We ran r²SCAN+rVV10 on a short-circuited TaC(111)/Zn₀.₆₇Mg₀.₃₃O(0001)/TaC(111) capacitor with a wurtzite film and Ta-terminated electrodes (8 cation layers thick, ordered alloy with zigzag minority-cation chains, rock-salt TaC strained to match the film, single domain) (remark: not checked against measurements; an interface reacted) and found that its mid-film strain along the film normal, referenced to bulk with identical in-plane lattice constants is 0.0 %.